[Meep, on r2SCAN+rVV10] tetragonal Ba2Sn2Bi (#127): wire-grid polarizer extinction ratio at 193 nm = 10.1 dB, wire-grid transmission for the passed polarisation at 193 nm = 25 %